Simulation summary

tetragonal ZrGeTe (P4/nmm)
functional: DFT (PBEsol)
ρ: 7.66 g/cc
total DOS at the Fermi energy: 0.22 per eV per atom
experiment: density = 7.66 g/cm³ (tetragonal, X-ray density)

cubic perovskite lead manganite
functional: r2SCAN+rVV10
formation enthalpy: -1.71 eV/atom

cubic KSrTiOsO₆ (F4̄3m)
functional: r2SCAN+U
total magnetic moment per atom: 0.00 μB/atom

GdNiP (P63/mmc)
functional: DFT (r2SCAN)
largest atomic magnetic moment: 7.12 Bohr magnetons
magnetization: 1.64 T
absolute spin polarisation at the Fermi level: 39 %
energy of the lowest non-ferromagnetic order relative to the ferromagnetic state: 39 meV per magnetic atom

tetragonal Cs₂PdBr₅ (I4mm)
functional: HSEsol
computed E_g^dir: 1.64 eV
ρ: 4.32 g/cc
decomposition energy ΔE_d (compound minus competing phases): 46 meV per atom

HfFe3B2 (P6/mmm)
functional: DFT (PBE)
ρ: 9.68 g/cc
decomposition energy ΔE_d (compound minus competing phases): 27 meV per atom
atomization energy per atom: 6.08 eV/atom
total DOS at the Fermi energy: 0.76 per eV per atom

tetragonal PtRh₂O₄ (P4₂/mmc)
functional: DFT (r2SCAN)
formation enthalpy: -0.67 eV/atom

monoclinic ErS₂ (P2₁/c)
functional: DFT (PBEsol)
remark: 4f moments left out
total magnetic moment per atom: 0.00 μB/atom